{"compound": "Co₂Pt₂Ni₃", "space_group": "R3̄m", "system": "[11̄00] axis strained uniaxially by -1.2%", "method": "PET-OMat-S (machine-learned potential)", "energy relative to the unstrained structure [meV/atom]": 1.601, "uniaxial tensile stress (negative in compression) [GPa]": -3.423}
{"compound": "KRuO₃", "space_group": "R3̄", "system": "+4.5% (0001) biaxial strain", "method": "MACE-MPA-0 (machine-learned potential)", "energy relative to the unstrained structure [meV/atom]": 40.76, "⟨σ∥⟩ (tension positive) [GPa]": 9.265}
{"compound": "CaGe₄O₉", "space_group": "C2", "system": "+0.5% (010) biaxial strain", "method": "r²SCAN", "energy relative to the unstrained structure [meV/atom]": 0.333, "⟨σ∥⟩ (tension positive) [GPa]": 1.190}
{"compound": "Pd₇PbP₂", "space_group": "I4/mmm", "system": "-1.2% (001) biaxial strain", "method": "r²SCAN", "energy relative to the unstrained structure [meV/atom]": 4.092, "⟨σ∥⟩ (tension positive) [GPa]": -3.368}
{"compound": "Zr5Al3", "space_group": "I4/mcm", "system": "-0.75% uniaxial strain along [001]", "method": "GGA-PBEsol", "energy relative to the unstrained structure [meV/atom]": 0.613, "uniaxial tensile stress (negative in compression) [GPa]": -1.174}
{"compound": "CoPt₂Cu₂", "space_group": "P3̄m1", "system": "[0001] axis strained uniaxially by +1.2%", "method": "EAM (force field)", "energy relative to the unstrained structure [meV/atom]": 0.998, "uniaxial tensile stress (negative in compression) [GPa]": 2.096}
{"compound": "SnPb₄Se₅", "space_group": "R3̄m", "system": "+2.4% uniaxial deformation along [11̄00], cell otherwise fixed", "method": "GFN1-xTB (tight binding)", "energy relative to the unstrained structure [meV/atom]": 7.140, "uniaxial tensile stress (negative in compression) [GPa]": 3.684}
{"compound": "TaTiW₄", "space_group": "C2/m", "system": "[010] axis strained uniaxially by -1.6%", "method": "EAM (force field)", "energy relative to the unstrained structure [meV/atom]": 3.663, "uniaxial tensile stress (negative in compression) [GPa]": -4.462}
{"compound": "Mn2FeAs", "space_group": "F-43m", "system": "+1% biaxial strain in the (110) plane", "method": "PET-OMat-S (machine-learned potential)", "energy relative to the unstrained structure [meV/atom]": 2.013, "⟨σ∥⟩ (tension positive) [GPa]": 2.757}
{"compound": "anatase TiO₂", "space_group": "I4₁/amd", "system": "[100] axis strained uniaxially by -1.5%", "method": "GFN1-xTB (tight binding)", "energy relative to the unstrained structure [meV/atom]": 0.720, "uniaxial tensile stress (negative in compression) [GPa]": -1.487}
{"compound": "Ga₇As₆Sb", "space_group": "R3m", "system": "+1% (0001) biaxial strain", "method": "r²SCAN", "energy relative to the unstrained structure [meV/atom]": 2.152, "⟨σ∥⟩ (tension positive) [GPa]": 1.533}
{"compound": "Co₇Al", "space_group": "Fm3̄m", "system": "+0.8% (001) biaxial strain", "method": "SevenNet-l3i5 (machine-learned potential)", "energy relative to the unstrained structure [meV/atom]": 0.513, "⟨σ∥⟩ (tension positive) [GPa]": 0.904}
{"compound": "Sc6TeSe", "space_group": "Amm2", "system": "+3% biaxial strain in the (001) plane, other dimensions held", "method": "PET-OMAD-S (machine-learned potential)", "energy relative to the unstrained structure [meV/atom]": 18.30, "⟨σ∥⟩ (tension positive) [GPa]": 4.228}
{"compound": "TaW3Cu2", "space_group": "Cmmm", "system": "-3% uniaxial strain along [010]", "method": "EAM (force field)", "remark": "doubtful: it relaxed to a cell whose proportions differ from the given one's by over 8%", "energy relative to the unstrained structure [meV/atom]": 11.26, "uniaxial tensile stress (negative in compression) [GPa]": -7.766}
{"compound": "wurtzite AlP", "space_group": "P6₃mc", "system": "-2.25% biaxial (0001) strain at constant perpendicular cell length", "method": "GFN1-xTB (tight binding)", "energy relative to the unstrained structure [meV/atom]": 12.45, "⟨σ∥⟩ (tension positive) [GPa]": -4.360}
{"compound": "ordered KTa₀.₇₅Nb₀.₂₅O₃", "space_group": "Im3̄m", "system": "+2% (111) biaxial strain", "method": "GGA-PBEsol", "energy relative to the unstrained structure [meV/atom]": 10.68, "⟨σ∥⟩ (tension positive) [GPa]": 6.790}
{"compound": "BaIrF₆", "space_group": "R3̄m", "system": "[112̄0] axis strained uniaxially by -1.5%", "method": "SevenNet-0 (machine-learned potential)", "energy relative to the unstrained structure [meV/atom]": 0.276, "uniaxial tensile stress (negative in compression) [GPa]": -0.374}
{"compound": "KAlSiO4", "space_group": "I-4", "system": "-1.5% biaxial strain in the (001) plane", "method": "PET-MAD-S 1.6 (machine-learned potential)", "energy relative to the unstrained structure [meV/atom]": 2.329, "⟨σ∥⟩ (tension positive) [GPa]": -1.634}
{"compound": "keatite (SiO₂)", "space_group": "P4₃2₁2", "system": "+3.6% shear, axes [001] and [110]", "method": "Vashishta (force field)", "energy relative to the unstrained structure [meV/atom]": -0.178, "tangential stress [GPa]": 0.458}
{"compound": "NbAg₃", "space_group": "P4/nmm", "system": "[001] axis strained uniaxially by -1%", "method": "PET-OMat-S (machine-learned potential)", "energy relative to the unstrained structure [meV/atom]": 0.411, "uniaxial tensile stress (negative in compression) [GPa]": -0.724}
{"compound": "Ba₂Cu₄Sn₃Bi", "space_group": "P4̄m2", "system": "+2% (100) biaxial strain", "method": "r²SCAN", "energy relative to the unstrained structure [meV/atom]": 5.608, "⟨σ∥⟩ (tension positive) [GPa]": 1.845}
{"compound": "HfNb₂Pd₁₅Si₃", "space_group": "Cmmm", "system": "[010] axis strained uniaxially by -1.6%", "method": "PET-OMAD-S (machine-learned potential)", "energy relative to the unstrained structure [meV/atom]": 3.023, "uniaxial tensile stress (negative in compression) [GPa]": -4.118}
{"compound": "La2CuSn6", "space_group": "Amm2", "system": "+3% biaxial strain in the (001) plane", "method": "PET-OMAD-S (machine-learned potential)", "energy relative to the unstrained structure [meV/atom]": 14.29, "⟨σ∥⟩ (tension positive) [GPa]": 2.768}
{"compound": "ordered Ga₀.₅Al₀.₅P₀.₅As₀.₅", "space_group": "P3m1", "system": "+3% biaxial (0001) strain at constant perpendicular cell length", "method": "GFN1-xTB (tight binding)", "energy relative to the unstrained structure [meV/atom]": 18.28, "⟨σ∥⟩ (tension positive) [GPa]": 4.094}